Simulation summary

Formula	Symmetry	Functional	Remark	Result
Cu₂MgGeTe₄	I4̄2m	r²SCAN+rVV10	-	aa component of the lattice thermal conductivity tensor at 300 K (BTE with r2SCAN force constants) 6.68 W/m·K; κph(300 K) parallel to b from the Peierls–Boltzmann equation at the r²SCAN level 6.68 W/m·K; c-axis κ_lat at 300 K from first-principles Boltzmann transport (r²SCAN) 5.22 W/m·K; phonon mean free path at 50% cumulative lattice thermal conductivity at 300 K (BTE, r2SCAN) 93.8 nm; average LTC at 300 K excluding isotope scattering, from r2SCAN Boltzmann transport calculations 6.31 W/m·K; four-phonon scattering rate of heat-carrying phonons normalized to their total rate at 300 K (Boltzmann equation, r2SCAN functional) 18.0 %
LiRuF₆	R3̄	r²SCAN	without scattering by spins	aa component of the lattice thermal conductivity tensor at 300 K (BTE with r2SCAN force constants) 1.64 W/m·K; κph(300 K) parallel to b from the Peierls–Boltzmann equation at the r²SCAN level 1.64 W/m·K; c-axis κ_lat at 300 K from first-principles Boltzmann transport (r²SCAN) 1.86 W/m·K; average LTC at 300 K excluding isotope scattering, from r2SCAN Boltzmann transport calculations 1.72 W/m·K; κL along the highest-κ direction at 300 K (r2SCAN, BTE) 1.86 W/m·K
Cu₂HgSiTe₃Se	Cm	r²SCAN	-	aa component of the lattice thermal conductivity tensor at 300 K (BTE with r2SCAN force constants) 1.74 W/m·K; κph(300 K) parallel to b from the Peierls–Boltzmann equation at the r²SCAN level 1.75 W/m·K; c-axis κ_lat at 300 K from first-principles Boltzmann transport (r²SCAN) 1.52 W/m·K; phonon mean free path at 50% cumulative lattice thermal conductivity at 300 K (BTE, r2SCAN) 70.7 nm; average LTC at 300 K excluding isotope scattering, from r2SCAN Boltzmann transport calculations 1.66 W/m·K; four-phonon scattering rate of heat-carrying phonons normalized to their total rate at 300 K (Boltzmann equation, r2SCAN functional) 20.3 %
Li₃LuO₃	R3̄	r²SCAN	-	aa component of the lattice thermal conductivity tensor at 300 K (BTE with r2SCAN force constants) 4.77 W/m·K; κph(300 K) parallel to b from the Peierls–Boltzmann equation at the r²SCAN level 4.77 W/m·K; c-axis κ_lat at 300 K from first-principles Boltzmann transport (r²SCAN) 4.02 W/m·K; phonon mean free path at 50% cumulative lattice thermal conductivity at 300 K (BTE, r2SCAN) 51.2 nm; average LTC at 300 K excluding isotope scattering, from r2SCAN Boltzmann transport calculations 4.53 W/m·K; four-phonon scattering rate of heat-carrying phonons normalized to their total rate at 300 K (Boltzmann equation, r2SCAN functional) 5.1 %